First-principles data

When the band of the skeletal bend at CH bonded to two C and Ru (2 modes per cell) at the reacting site before the step O-Ru(C5H5)(CO)2* + H2O → O-Ru(OH)(CO)2* + CpH (earlier: RuCpEt(CO)2 binds at O-H and loses Et as C2H6) on α-cristobalite SiO₂(101) surface with 4.9 single silanol groups per nm² (1.6 nm² cell) is calculated with rev-vdW-DF2 (remark: not checked against measurements), the integrated IR absorption intensity per cell, polarised along the surface normal is 7.9 km/mol.